DFT results

* N on O's site in amorphous InGaZnO4, at an O site originally bonded to Ga at 1.86 Å, In at 2.17 Å, Zn at 2.18 Å, Zn at 2.19 Å: HISS (remark: a learned potential made the glass; not checked against measurements, and a related check on crystals missed; one site in one model) (-/+) charge transition level below the CBM 0.93 eV, (-/+) charge transition level above the VBM 2.57 eV
* monoclinic HfO2, Te substitutional on O (Te_O), at the O site with 3 Hf neighbors (average distance 2.08 Å), spin moment 1 μB in the +1 charge state and 0 μB in the 0 charge state: r2SCAN (remark: it has rearranged away from the named sites; one charge is never the lowest (negative U); such values missed their lab check) lattice relaxation energy in charge state +1, starting from the relaxed structure of charge state 0 0.90 eV, Huang–Rhys factor in charge state +1, starting from the geometry of charge state 0 32, effective vibrational energy ħΩ of the charge +1 state along the +1/0 configuration coordinate 21 meV, lattice relaxation energy in charge state 0, starting from the relaxed structure of charge state +1 1.03 eV, Huang–Rhys factor in charge state 0, starting from the geometry of charge state +1 36, effective vibrational energy ħΩ of the charge 0 state along the +1/0 configuration coordinate 23 meV
* Al2O3 (amorphous, initially bare) after 2-for-1 substitution of F for O at 9.9 O sites per square nanometer, simulation cell with a 1.11 nm² cross-section parallel to the surface: RPBE//r2SCAN+rVV10 (remark: a rebuilt layer, which a real surface needn't reach; one patch of a glass that a learned potential made; the slab may be too thin) vacuum level shift relative to the unmodified surface, referenced to the electrostatic potential deep in the slab 1.74 eV
* α-quartz SiO2(0001) surface with a geminal silanol density of 9.7 nm⁻², ordered monolayer of the aminosilane C16H37NSi (O-H* + R-SiMe2(NMe2) → O-SiMe2R* + HNMe2, R = dodecyl), packing density 3.25 molecules/nm², 2 per supercell: rev-vdW-DF2 (remark: this kind of calculation missed its lab check; such changes were mostly too negative) ΔΦ (vacuum level shift, no band bending) -1.35 eV
* CNH* → CN* + H* on Ru(10-11): r2SCAN+rVV10//rev-vdW-DF2 (remark: not checked against measurements) reaction energy with each species adsorbed separately -0.38 eV
* β-Si3N4(0001) with 6.0 OH and 6.0 NH per nm², reaction O-H* + Ru(EtCp)(NC4H4) → O-Ru(EtCp)* + pyrrole (Ru(EtCp)(NC4H4) = (ethylcyclopentadienyl)(pyrrolyl)ruthenium), 1.50 nm² cell, gas at 10 Pa: transition-state theory on ωB97M-V//r2SCAN+rVV10 (remark: r2SCAN+rVV10 missed its lab check on sticking probabilities; the slab has a lower form) log10(net TOF / s⁻¹) at 150 °C, without competing reactions -8.2, log10(net TOF / s⁻¹) at 250 °C, without competing reactions -5.9, log10(net TOF / s⁻¹) at 350 °C, without competing reactions -4.4, log10(net TOF / s⁻¹) at 450 °C, without competing reactions -3.6
* amorphous In-Zn oxide (In:Zn = 5:1), O atom (neighbours In at 2.05 Å (which has 4 O), In at 2.06 Å (6 O), In at 2.07 Å (6 O); 2.53 Å from the defect) at interstitial H (charge -1; as H on metal; nearest metals Zn at 1.6 Å, In at 1.9 Å, In at 2.9 Å, Zn at 3.1 Å and In at 3.5 Å): HSE06 on r2SCAN geometries (remark: such values missed their lab check; a learned potential made the glass; usually not the lowest form at this charge) ¹⁷O QCC (C_Q) 5.93 MHz, quadrupolar asymmetry parameter η_Q 0.07
* reaction Mo(PhEt)* → Mo(cyclo[C(CHCH3)CHCHCHCHCH])* + H* on Mo(111), PhEt: ethylbenzene: rev-vdW-DF2 (remark: this method missed its lab check) intrinsic activation energy of the surface step, from the adsorbed reactant 0.47 eV
* Si(110) with all other surface sites terminated by H, reaction BH2* + H* → BH* + H2(g) (elimination from an adsorbed fragment; the group's H leaves with the other site's H, and its B atom bonds to that site) at two bonded surface atoms (Si-BH2 and Si-H), calculated in a cell of 1.25 square nanometers: transition-state theory on r2SCAN+rVV10 (remark: not checked against measurements; an unconfirmed saddle) common logarithm of the barrier-crossing rate coefficient in s⁻¹ at 400 °C -0.1, common logarithm of the barrier-crossing rate coefficient in s⁻¹ at 600 °C 3.3, common logarithm of the barrier-crossing rate coefficient in s⁻¹ at 800 °C 5.4, common logarithm of the barrier-crossing rate coefficient in s⁻¹ at 1000 °C 6.9
* the reaction TiCpCl3(g) + 4 Al(CH3)3(g) + 13/2 H2(g) → Al3Ti(s) + AlCl3(g) + CpH(g) + 12 CH4(g): CCSD(T) with measured sublimation enthalpies and rev-vdW-DF2's formation energy of the solid enthalpy change of the reaction at 298 K -7.16 eV
* amorphous Al2O3 between TiN(001) electrodes with 5.2 more O per nm², O atom (bonded to 4 Al at 1.79 to 2.16 Å; 3.9 Å into the amorphous Al2O3 from the electrode's outer plane) in a stack: r2SCAN ΔSCF (remark: atoms' shifts narrowly missed their lab check; one small model of the interface; the stack has a lower, rebuilt form; the oxide's binding energies are probably too high) binding energy of the oxygen 1s core level from the Fermi energy, calibrated using one experimental line 531.77 eV
* AlRu (space group Pm-3m, no. 221), uniaxial tension along [100] superimposed on a constant hydrostatic pressure of 8 GPa, other stress components relaxed, stress and strain relative to the hydrostatic state: r2SCAN smallest Christoffel matrix eigenvalue ρv² over all directions at 15% tensile strain 59.6 GPa
* one Au atom on free-standing pristine graphene, at 2% biaxial tension: r2SCAN+rVV10 (remark: this method missed its lab check) binding energy at the most stable site, relative to the free atom (positive = bound) 0.54 eV, energy of the transition state for crossing the sheet, with the free atom as zero 9.77 eV, relative energy of the deepest site (zero: Au atom in its bulk) 3.27 eV, energy relative to bulk Au at the transition state for passing through 13.58 eV
* Rh(111) slab, initially bare, with H surface coverage of 8.0 atoms per square nanometre, simulation cell with a 0.75 nm² cross-section parallel to the surface: RPBE//r2SCAN+rVV10 (remark: its electronic state is in doubt; r2SCAN+rVV10 missed its lab check on level shifts; r2SCAN+rVV10's magnetism here may be an artefact) work function (WF) 5.07 eV, work function change relative to the unmodified surface 0.08 eV
* In-Ga-Zn oxide (amorphous, 1:1:2 metal atomic ratio), O atom (of a hydroxyl; neighbours Zn at 1.97 Å (which has 4 O), In at 2.13 Å (6 O); H at 0.986 Å; 0.99 Å from the defect) at interstitial H (charge +1; as a hydroxyl; nearest metals Zn at 2.6 Å, In at 2.6 Å, In at 2.8 Å, Zn at 2.8 Å and Ga at 3.0 Å), broadening width 1 eV, energies corrected to reproduce the experimental peak in ZnO: LAK with a full core hole on r2SCAN geometries (remark: not checked against measurements; a learned potential made the glass) peak absorption cross section at the oxygen K edge (1st peak out of 3) 0.95 Mb, oxygen K-edge photoabsorption cross section at peak 2 of 3 1.27 Mb, O K-edge XANES intensity at the top of peak 3 of 3 (as a cross section) 0.40 Mb
* Si2Cl6 adsorbed on bare bixbyite In2O3(111), coverage 0.56 per nm², reacted: split into SiOCl3 (with O from the surface, unbound), Cl (on In) and SiCl2 (on O), 1 Si-Si and 1 Si-Cl bonds opened: rev-vdW-DF2//r2SCAN+rVV10 (remark: not checked against measurements; electrons probably enter the slab's conduction band, so it's sensitive to the cell and method; other products may be lower) energy of reactive adsorption from the gas phase, negative for exothermic adsorption -4.87 eV
* the gas-phase dissociative ionization e⁻ + TiEtCl2 → TiEtCl + Cl⁺ + 2 e⁻: ωB97M-V//ωB97X-D3(BJ) (remark: not checked against measurements) reaction threshold energy from thermochemistry at 0 K 17.76 eV
* beta-Ga2O3 (space group C2/m), P on Ga's site, tetrahedral Ga site, charge +2: r2SCAN on-site IFC of P (softest axis) 53.0 eV/Å², on-site force constant of P along the intermediate principal axis 57.8 eV/Å², on-site spring constant k_max of phosphorus in the direction of greatest stiffness 60.6 eV/Å²